Sr3CrV2O9 (P-3m1) | r2SCAN+U | resistivity times mean free path along worst axis 50.6 ×10⁻¹⁶ Ω m² | spin polarisation of current -100 %
rhombohedral Pd12PtCu6 (R-3) | DFT-r2SCAN | volume 14 Å³ per atom
monoclinic C8H2O4Cl4 (P21/c) | r2SCAN+rVV10 | electron density of states mass 11 m_e | effective density of conduction states at 300 K 9.7e+20 per cm³ | distance to the next conduction band 0.00 eV | hole mass 5.3 m_e | hole density of states mass 11 m_e | effective density of valence states at 300 K 9.5e+20 per cm³
monoclinic Na2(OH)F (P21/m) | r2SCAN+rVV10 | volume 11 Å³ per atom
AgCu(NH3)4(SCN)3 (C2/m) | DFT-HSE06 | theoretical least direct gap 3.62 eV
tetragonal BaNiIrP2 (I-4m2) | DFT-r2SCAN | wavelength (dip in reflectance) 560 nm | reflectance (dip in reflectance) 28 %
monoclinic LaN2 (C2/c) | DFT-r2SCAN | resistivity times mean free path along worst axis 30.6 ×10⁻¹⁶ Ω m²
rhombohedral MgCu9In2 (R-3m) | DFT-r2SCAN | electrons per atom (filled shells, Cu 3d) 9.8 | band centre from the Fermi level (filled shells, Cu 3d) -3.09 eV | electrons per atom (filled shells, In 5s) 1.3 | band centre from the Fermi level (filled shells, In 5s) -5.70 eV | electrons per atom (filled shells, In 5p) 2.5 | band centre from the Fermi level (filled shells, In 5p) -3.93 eV
monoclinic Rb3K2TlI6 (C2/m) | r2SCAN+rVV10 | mean Bader charge (Rb) 0.82 e | mean Bader charge (K) 0.83 e | mean Bader charge (Tl) 0.60 e | mean Bader charge (I) -0.79 e
monoclinic C4H4N6O2 (P21/c) | r2SCAN+SOC | valence spin splitting 0.00 meV | valence spin splitting coefficient α 0.00 eV Å | conduction spin splitting 0.00 meV | conduction spin splitting coefficient α 0.00 eV Å
Ba2LaNbO6 (P21/c) | DFT-r2SCAN | field gradient Vzz (Ba) -6.59 ×10²¹ V/m² | field gradient's asymmetry (Ba) 0.52 | quadrupole coupling size (Ba) 37.6 MHz | highest NQR line (Ba) 19.6 MHz | field gradient Vzz (La) -4.84 ×10²¹ V/m² | field gradient's asymmetry (La) 0.68
monoclinic FePa2S6 (P21/c) | DFT-r2SCAN | mean electron mass 6.30 electron masses
Ho2NiAs2 (P63/mmc) | DFT-r2SCAN | field gradient Vzz (Ni) 3.53 ×10²¹ V/m² | field gradient's asymmetry (Ni) 0.00 | quadrupole coupling size (Ni) 13.8 MHz | highest NQR line (Ni) 6.92 MHz
monoclinic CoGa (C2/m) | DFT-r2SCAN | nearest neighbours (Co–Ga) 2.46 Å
cubic Sr3SbCl3 (Pm-3m) | r2SCAN+SOC | valence split off energy 0.49 eV | valence spin splitting 0.00 meV | valence spin splitting coefficient α 0.00 eV Å | conduction split off energy 0.007 eV | conduction spin splitting 0.00 meV
cubic EuPtSi (P213) | DFT-r2SCAN | plasma frequency 2.23 eV | rms Fermi velocity 3.12 ×10⁵ m/s | resistivity times mean free path 38.3 ×10⁻¹⁶ Ω m² | spin polarisation of current -46 %